Calculated properties

Ru(0001)-p(2×2)-O (θ = 1/4, hcp sites), O atom (bonded to C, and to Ru of the surface) of intact adsorbed EtCOOH, coverage 0.99 × 10¹⁴ cm⁻² / PBEsol ΔSCF on r²SCAN+rVV10 geometries (remark: not checked against measurements) / core-level O 1s binding-energy shift (relative to O bonded to C in gaseous EtCOOH, after adding the adsorbate-free surface's work function) -0.67 eV
non-crystalline In-Ga oxide of metal composition In:Ga = 1:2, O atom (neighbours Ga at 1.83 Å (which has 4 O), In at 2.05 Å (5 O), In at 2.14 Å (6 O); 2.39 Å from the defect) at an O vacancy holding two H (charge 0; as two H on metals; the missing O was bonded to 4 Ga; nearest metals Ga at 1.6 Å, Ga at 2.1 Å, Ga at 2.3 Å, Ga at 2.3 Å and Ga at 3.2 Å) / r²SCAN ΔSCF (remark: not checked against measurements; a learned potential made the glass) / O 1s core-level shift (CLS) from the mean O binding energy in the pristine film -0.14 eV
monoclinic ZrO$_{2}$, $\mathrm{Nb_{Zr}}$ center, charge +1, atom: O with 1 Nb at 1.92 Å and 2 Zr at 2.16 to 2.24 Å, 1.9 Å from the defect / PBEsol ΔSCF on r²SCAN geometries (remark: such values missed their lab check) / O 1s binding energy shift with respect to the corresponding site in the pristine bulk 0.61 eV / O 1s core-level binding energy shift relative to the average over O sites in the perfect crystal 0.38 eV
a-InGaZnO (In:Ga:Zn = 1:1:2), O atom (neighbours Ga at 1.82 Å (which has 4 O), Zn at 1.89 Å (3 O), In at 2.11 Å (6 O)), quenched structure 4, no defects / HSE06 ΔSCF on r²SCAN geometries (remark: not checked against measurements; a learned potential made the glass) / O 1s core-level shift (CLS) from the mean O binding energy in the pristine film -0.17 eV
a-InGaZnO (In:Ga:Zn = 1:2:1), O atom (neighbours Ga at 1.85 Å (which has 4 O), Ga at 1.87 Å (4 O), In at 2.14 Å (5 O)), quenched structure 1, no defects / HSE06 ΔSCF on r²SCAN geometries (remark: not checked against measurements; a learned potential made the glass) / O 1s core-level shift (CLS) from the mean O binding energy in the pristine film 0.68 eV
amorphous InGaZnO$_{4}$ with a low mass density of 4.75 g cm⁻³, O atom (neighbours Ga at 1.83 Å (which has 4 O), Zn at 2.03 Å (4 O), In at 2.08 Å (4 O); 2.61 Å from the defect) at interstitial H (charge -1; as H on metal; nearest metals Zn at 1.7 Å, In at 2.1 Å, Zn at 2.9 Å, In at 2.9 Å and Ga at 3.3 Å) / LAK ΔSCF on r²SCAN geometries (remark: not checked against measurements; a learned potential made the glass; usually not the lowest form at this charge; without the cell's charged background, about 0.2 eV higher per unit of positive charge) / O 1s core-level shift (CLS) from the mean O binding energy in the pristine film -0.55 eV
amorphous SiO2 on amorphous InGaZnO4, O atom (bonded to 1 Ga at 1.86 Å and 2 In at 2.15 to 2.34 Å; 2.8 Å from the defect's centre; 1.6 Å into the amorphous InGaZnO4 from the interface) at an O vacancy with added H (charge +1; 0.4 Å into the amorphous SiO2 from the interface) in a stack / r²SCAN ΔSCF on HSE06 geometries (remark: atoms' shifts narrowly missed their lab check; one small model of the interface) / O 1s core-level shift relative to the same atom in the defect-free structure 0.50 eV
Al$_{2}$O$_{3}$ on a 4H-SiC(0001) substrate, O atom (bonded to 1 C at 1.42 Å and 1 Al at 1.69 Å with an angle of 164°; 0.5 Å into the amorphous Al2O3 from the interface at the C face (000-1) of 4H-SiC) in a stack / HSE06 ΔSCF (remark: atoms' shifts narrowly missed their lab check; one small model of the interface) / O 1s binding energy shift relative to the average inside the amorphous Al$_{2}$O$_{3}$ -0.66 eV